Calculated properties

| crystal | space group | case | theory | remark | substitutional energy [eV] |
|---|---|---|---|---|---|
| tetragonal SrTiO3 | I4/mcm | Zr substituting for Ti, 1 in 8 | PET-OMat-S (machine-learned potential) | - | -0.7 |
| Ga₃Zr | I4/mmm | Sc_Zr defect, 1 in 9 | PET-OMat-S (machine-learned potential) | - | 0.2 |
| Al₄GaYN₆ | Cm | Pb_Al defect (site 2 of 4), 1 in 8 | LDA | doubtful: it includes the strain energy of another functional's geometry | 5.3 |
| CGe₂Si₅ | R3m | As_Ge defect (site 2 of 2), 1 in 8 | PBEsol | doubtful: it includes the strain energy of another functional's geometry | 0.0 |
| Sn₂GeSeTe₂ | P3m1 | As_Te defect (6-fold site), 1 in 8 | r²SCAN | - | 0.5 |
| Al₄Ga₃P₇ | R3m | Zn_Ga defect (site 3 of 3), 1 in 9 | r²SCAN | - | 1.2 |
| CdS | I4/mmm | In_Cd defect, under +3% of biaxial strain in the (001) plane, 1 in 16 | WC | doubtful: it includes the strain energy of another functional's geometry | -0.3 |
| Sn₃ZrS₈ | R3̄m | As_S defect (next to 3 Sn), 1 in 16 | PBE | doubtful: it includes the strain energy of another functional's geometry | 1.6 |
| TiS₂ | - | I_S defect in a sheet, 1 in 24 | LDA | doubtful: it includes the strain energy of another functional's geometry | -0.1 |
| ZnMgSSe | P3m1 | Te_Se defect, 1 in 9 | PBE+D3 | doubtful: it includes the strain energy of another functional's geometry | 0.8 |
| HfTiO₄ | F4̄3m | Er_Hf defect, 1 in 4 | PBEsol | - | 3.2 |
| Al₂W₃Hf₃C₄ | P3m1 | Zr_Hf defect (site 2 of 3), 1 in 12 | PBEsol | doubtful: the cells may differ in a second way, such as a distortion that only some of them made, so their differences needn't come from the stated change | 0.0 |
| NiCo₃B₂ | Cmmm | Ga_Co defect (site 3 of 3), 1 in 18 | SevenNet-l3i5 (machine-learned potential) | - | -0.1 |
| TiN | - | Bi_Ti defect, 1 in 16 | TPSS | doubtful: it includes the strain energy of another functional's geometry | 8.9 |
| NiRu | R3̄m | Al_Ni defect, 1 in 16 | SevenNet-0 (machine-learned potential) | - | -1.5 |
| WSi₂C₃ | P3m1 | N_C defect (site 4 of 6), 1 in 24 | PBE | - | -1.2 |
| Al₄GaAs₃Sb₂ | Cm | Sn_Sb defect (site 1 of 2), 1 in 6 | PBEsol+D3(BJ) | doubtful: it includes the strain energy of another functional's geometry | 1.0 |
| 4H-SiC | P63mc | Ga substituting for Si (site 1 of 2), 1 in 16 | PET-OMAD-S (machine-learned potential) | - | 2.3 |
| PdSe₂ | Pa3̄ | Cu_Pd defect, 1 in 8 | SevenNet-l3i5 (machine-learned potential) | - | 0.4 |
| pyrite-type CdS₂ | - | Se_S defect, 1 in 16 | SevenNet-l3i5 (machine-learned potential) | - | 0.0 |
| PdNa₂C₂ | P3̄m1 | As_C defect, 1 in 12 | MACE-MPA-0+D3(BJ) (machine-learned potential) | - | 1.5 |
| InScO₃ | R3c | Zn_In defect, 1 in 8 | PET-OMat-S (machine-learned potential) | - | 1.7 |
| BiAgBa | P6₃/mmc | K_Ba defect, 1 in 8 | r²SCAN+D4 | - | 1.7 |
| MoWSe₃Te | P3m1 | Cr_Mo defect, 1 in 4 | rev-vdW-DF2 | doubtful | 0.7 |
| BiNa₃O₄ | P2/c | Sn_Bi defect, 1 in 4 | r²SCAN | - | -0.9 |
| TlScS₂ | P6₃/mmc | Hg_Tl defect, 1 in 8 | r²SCAN | - | 1.4 |
| GaInPAs | Pmm2 | Pb_In defect, under -1% of biaxial strain in the (001) plane ({001} on the underlying tetragonal axes), 1 in 8 | PBE | doubtful | 1.4 |
| CoNbTe₂ | - | Ni_Co defect in a sheet, 1 in 8 | PET-OMat-S (machine-learned potential) | - | -0.3 |
| Nb2W2SSe7 | Pm | As substituting for Se (site 7 of 7), 1 in 14 | r²SCAN | doubtful: it includes the strain energy of another functional's geometry | 1.8 |
| InTaS₂ | P3m1 | Br_S defect, 1 in 18 | SevenNet-l3i5 (machine-learned potential) | - | 0.8 |
| AgAlTe2 | I-42d | In substituting for Al, 1 in 10 | r²SCAN | - | 0.3 |
| Al₂InCaAs | P3m1 | Si_Al defect (4-fold site), 1 in 12 | PBE | - | 0.5 |